Formula & System & Method & Remark & Surface stress fxx (x along the 5.21 Å cell edge, tensile > 0) [N/m] & Surface stress σs perpendicular to the 5.21 Å cell vector (negative if compressive) [N/m] & Magnitude of the surface shear stress along the 5.21 Å cell edge [N/m] \\
\hline
free-standing (112) slab of tetragonal (P42/nmc) Hf₀.₅Zr₀.₅O₂ with 8 cation layers & orientation given for a 3.6 Å × 3.6 Å × 5.2 Å cell, alternating hafnium and zirconium planes, biaxial strain ε = +3%, bare surfaces & r2SCAN+rVV10 & not checked against measurements; it may have no barrier to the lower form; only metastable & -5.77 & 3.14 & 0.02 \\